Calculations on a surface Al atom (bonded to 5 O; 3.2 Å below the surface's top heavy atom; one of 3 alike) of amorphous Al2O3 with 7.2 OH per nm² with PBEsol ΔSCF on r2SCAN+rVV10 geometries (remark: one small patch, and a learned potential made the glass; the surface is metastable, as it has a lower form) yield an Al 2p3/2 BE shift from the substrate signal of 0.64 eV.
Calculations on a surface Al atom (bonded to 6 Ru and 4 Al, and to Ru of the adsorbate; level with the adsorbate-free surface's top heavy atom; one of 2 alike) beside reacted (benzene)(1,3-cyclohexadiene)ruthenium (split into C12H13Ru (on Al and Ru) and H (on Ru)) on clean RuAl(110) surface (surface coverage 1.00 nm⁻²) with r2SCAN ΔSCF on r2SCAN+rVV10 geometries (remark: its lab check passed, but had no case like this; other products may be lower) yield an Al 2p3/2 BE shift from the substrate signal of 0.29 eV, an Al 2p3/2 core-level shift excluding final-state screening, relative to the same line of the substrate of 0.38 eV and a final-state component of the Al 2p3/2 CLS (referenced to the substrate line) of -0.09 eV.
With PBEsol ΔSCF on r2SCAN+rVV10 geometries, we obtain for a surface Al atom (bonded to 6 Ni and 4 Al, and to Mg of the adsorbate; 0.1 Å below the adsorbate-free surface's top heavy atom) beside intact adsorbed MgCp2 on bare NiAl(110) (coverage 1.08 per nm²) (remark: its lab check passed, but had no case like this; partly dissociated, with a bond stretched by over 18%) an Al 2p3/2 BE shift from the substrate signal of -0.08 eV.
Calculations on a surface Al atom (bonded to 3 N, and to Cl of the adsorbate; level with the adsorbate-free surface's top heavy atom; Al-N 1.84 to 1.91 Å, Al-adsorbate Cl 2.29 Å; one of 2 alike) beside intact adsorbed HfCl4 on clean AlN(101̄0) surface (surface coverage 1.08 nm⁻²) with HSE06 ΔSCF on r2SCAN+rVV10 geometries (remark: its lab check passed, but had no case like this) yield an Al 2p3/2 BE shift from the substrate signal of 1.29 eV.